MoN3Zr2 in P-3m1 | LDA (VWN) | density of states within about 0.2 eV of the Fermi level: 0.490 states/eV per atom
Hg5SeTe4 in I4/mmm | WC | density of states within about 0.2 eV of the Fermi level: 0.579 states/eV per atom